{"compound": "Al self-diffusion along the symmetric Σ5 [001] tilt boundary with (210) boundary plane in fcc Al", "method": "PBEsol", "remark": "the same calculation in r2SCAN missed its lab check", "migration barrier of the Al vacancy (along [001]) [eV]": 0.27, "migration barrier of the Al vacancy (along [1-20]) [eV]": 0.27, "migration barrier of the Al self-interstitial (along [001]) [eV]": 0.29}